Crystal & Symmetry & Case & Theory & Result \\
\hline
GaNi$_4$Pt$_4$ & I4/mmm, No. 139 & - & MACE-MPA-0 (machine-learned potential) & elastic stiffness coefficient c$_{44}$ 114.5 GPa; Hill-averaged Poisson ratio 0.335; polycrystalline longitudinal sound velocity 4.674 km s⁻¹; transverse wave speed c$_T$ in a polycrystalline solid 2.327 km s⁻¹; θ$_D$^el 327.2 K \\
Cd$_3$Hg$_3$SSe$_5$ & P3m1, No. 156 & - & DFT (r2SCAN) & elastic stiffness coefficient c$_{44}$ 11.89 GPa; Hill-averaged Poisson ratio 0.376; polycrystalline longitudinal sound velocity 3.278 km s⁻¹; transverse wave speed c$_T$ in a polycrystalline solid 1.460 km s⁻¹; θ$_D$^el 160.2 K \\
Pb$_3$Po$_4$Sr & Pm-3m, No. 221 & - & DFT (PBEsol) & elastic stiffness coefficient c$_{44}$ 11.53 GPa; Hill-averaged Poisson ratio 0.261; polycrystalline longitudinal sound velocity 2.801 km s⁻¹; transverse wave speed c$_T$ in a polycrystalline solid 1.593 km s⁻¹; θ$_D$^el 159.2 K \\
barium titanium selenide (BaTiSe$_3$) & I4/mcm, No. 140 & - & PET-MAD-S 1.6 (machine-learned potential) & elastic stiffness coefficient c$_{44}$ 23.93 GPa; Hill-averaged Poisson ratio 0.303; polycrystalline longitudinal sound velocity 4.321 km s⁻¹; transverse wave speed c$_T$ in a polycrystalline solid 2.295 km s⁻¹; θ$_D$^el 258.3 K \\
CdS$_5$Se$_3$Zn$_7$ & P3m1, No. 156 & - & Stillinger-Weber (force field) & elastic stiffness coefficient c$_{44}$ 33.53 GPa; Hill-averaged Poisson ratio 0.311; polycrystalline longitudinal sound velocity 5.206 km s⁻¹; transverse wave speed c$_T$ in a polycrystalline solid 2.725 km s⁻¹; θ$_D$^el 325.9 K \\
In3AlP2Sb2 & P-4m2 & - & MACE-MPA-0 (machine-learned potential) & elastic stiffness coefficient c$_{44}$ 29.79 GPa; Hill-averaged Poisson ratio 0.325; empirical-model Hv 3.366 GPa; polycrystalline longitudinal sound velocity 4.211 km s⁻¹; transverse wave speed c$_T$ in a polycrystalline solid 2.144 km s⁻¹; θ$_D$^el 232.9 K \\
SrPtCuGe2 & I-4m2 & - & MACE-MPA-0 (machine-learned potential) & elastic stiffness coefficient c$_{44}$ 17.91 GPa; Hill-averaged Poisson ratio 0.356; polycrystalline longitudinal sound velocity 3.516 km s⁻¹; transverse wave speed c$_T$ in a polycrystalline solid 1.660 km s⁻¹; θ$_D$^el 206.0 K \\
TiNbNi2Zn2 & P-3m1 & - & SevenNet-l3i5 (machine-learned potential) & elastic stiffness coefficient c$_{44}$ 35.93 GPa; Hill-averaged Poisson ratio 0.372; polycrystalline longitudinal sound velocity 5.330 km s⁻¹; transverse wave speed c$_T$ in a polycrystalline solid 2.404 km s⁻¹; θ$_D$^el 334.9 K \\
CrF$_6$In & R-3, No. 148 & - & MACE-MPA-0 (machine-learned potential) & elastic stiffness coefficient c$_{44}$ 41.32 GPa; Hill-averaged Poisson ratio 0.111; polycrystalline longitudinal sound velocity 4.140 km s⁻¹; transverse wave speed c$_T$ in a polycrystalline solid 2.739 km s⁻¹; θ$_D$^el 366.2 K \\
PbPt$_2$Pu$_2$ & P4/mbm, No. 127 & - & PET-OMat-S (machine-learned potential) & elastic stiffness coefficient c$_{44}$ 33.33 GPa; Hill-averaged Poisson ratio 0.353; polycrystalline longitudinal sound velocity 2.975 km s⁻¹; transverse wave speed c$_T$ in a polycrystalline solid 1.417 km s⁻¹; θ$_D$^el 166.3 K \\
Au$_5$Cu$_3$ & I4mm, No. 107 & - & PET-MAD-S 1.6 (machine-learned potential) & elastic stiffness coefficient c$_{44}$ 41.55 GPa; Hill-averaged Poisson ratio 0.384; polycrystalline longitudinal sound velocity 3.314 km s⁻¹; transverse wave speed c$_T$ in a polycrystalline solid 1.438 km s⁻¹; θ$_D$^el 193.9 K \\
Al$_3$Co$_5$ & P3m1, No. 156 & - & PET-OMat-S (machine-learned potential) & elastic stiffness coefficient c$_{44}$ 60.73 GPa; Hill-averaged Poisson ratio 0.303; polycrystalline longitudinal sound velocity 5.990 km s⁻¹; transverse wave speed c$_T$ in a polycrystalline solid 3.184 km s⁻¹; θ$_D$^el 460.1 K \\
CdGeMn & P4/nmm, No. 129 & - & MACE-MPA-0 (machine-learned potential) & elastic stiffness coefficient c$_{44}$ 11.31 GPa; highest zone-center phonon frequency of the computed cell 208.7 cm⁻¹; Hill-averaged Poisson ratio 0.358; polycrystalline longitudinal sound velocity 3.372 km s⁻¹; transverse wave speed c$_T$ in a polycrystalline solid 1.586 km s⁻¹; θ$_D$^el 204.6 K \\
Ag$_2$InRh$_3$ & P4/mmm, No. 123 & - & SevenNet-0 (machine-learned potential) & elastic stiffness coefficient c$_{44}$ 75.26 GPa; Hill-averaged Poisson ratio 0.383 \\
Au2AlGaO4 & R-3m & - & PET-OMat-S (machine-learned potential) & elastic stiffness coefficient c$_{44}$ 34.22 GPa; Hill-averaged Poisson ratio 0.319; polycrystalline longitudinal sound velocity 5.002 km s⁻¹; transverse wave speed c$_T$ in a polycrystalline solid 2.579 km s⁻¹; θ$_D$^el 375.6 K \\
HfPd$_4$Pt$_2$Zr & P4/mmm, No. 123 & - & MACE-MPA-0 (machine-learned potential) & elastic stiffness coefficient c$_{44}$ 104.7 GPa; Hill-averaged Poisson ratio 0.302; polycrystalline longitudinal sound velocity 5.002 km s⁻¹; transverse wave speed c$_T$ in a polycrystalline solid 2.665 km s⁻¹; θ$_D$^el 349.3 K \\
Nb5Mo & P-3m1 & - & MACE-MPA-0 (machine-learned potential) & elastic stiffness coefficient c$_{44}$ 66.51 GPa; Hill-averaged Poisson ratio 0.418; polycrystalline longitudinal sound velocity 5.261 km s⁻¹; transverse wave speed c$_T$ in a polycrystalline solid 1.970 km s⁻¹; θ$_D$^el 255.4 K \\
BaH$_4$Ti & R-3m, No. 166 & - & MACE-MPA-0 (machine-learned potential) & elastic stiffness coefficient c$_{44}$ 33.03 GPa; Hill-averaged Poisson ratio 0.252; polycrystalline longitudinal sound velocity 4.059 km s⁻¹; transverse wave speed c$_T$ in a polycrystalline solid 2.339 km s⁻¹; θ$_D$^el 337.8 K \\
B$_2$Si$_2$U$_3$ & I4/mmm, No. 139 & - & MACE-MPA-0 (machine-learned potential) & elastic stiffness coefficient c$_{44}$ 41.94 GPa; Hill-averaged Poisson ratio 0.278; polycrystalline longitudinal sound velocity 3.570 km s⁻¹; transverse wave speed c$_T$ in a polycrystalline solid 1.980 km s⁻¹; θ$_D$^el 257.2 K \\
Au$_3$Zr$_5$ & P4/mmm, No. 123 & - & MACE-MPA-0 (machine-learned potential) & elastic stiffness coefficient c$_{44}$ 67.97 GPa; Hill-averaged Poisson ratio 0.369; polycrystalline longitudinal sound velocity 4.044 km s⁻¹; transverse wave speed c$_T$ in a polycrystalline solid 1.843 km s⁻¹; θ$_D$^el 224.7 K \\
As$_3$Ga$_3$InN & P3m1, No. 156 & - & PET-OMat-S (machine-learned potential) & elastic stiffness coefficient c$_{44}$ 28.52 GPa; Hill-averaged Poisson ratio 0.405; empirical-model Hv 1.900 GPa \\
Al$_2$Nb$_3$ & P4/mbm, No. 127 & - & PET-MAD-S 1.6 (machine-learned potential) & elastic stiffness coefficient c$_{44}$ 120.9 GPa; Hill-averaged Poisson ratio 0.240; polycrystalline longitudinal sound velocity 6.448 km s⁻¹; transverse wave speed c$_T$ in a polycrystalline solid 3.773 km s⁻¹; θ$_D$^el 483.4 K \\
Pt$_4$Ti$_5$W & P4/mmm, No. 123 & - & MACE-MPA-0 (machine-learned potential) & elastic stiffness coefficient c$_{44}$ 57.94 GPa; Hill-averaged Poisson ratio 0.372; polycrystalline longitudinal sound velocity 4.434 km s⁻¹; transverse wave speed c$_T$ in a polycrystalline solid 2.000 km s⁻¹; θ$_D$^el 266.9 K \\
Cu$_3$V & P6$_3$/mmc, No. 194 & in the unit cell of VPd$_3$ & MACE-MPA-0 (machine-learned potential) & elastic stiffness coefficient c$_{44}$ 28.71 GPa; Hill-averaged Poisson ratio 0.244; polycrystalline longitudinal sound velocity 3.727 km s⁻¹; transverse wave speed c$_T$ in a polycrystalline solid 2.168 km s⁻¹; θ$_D$^el 291.4 K \\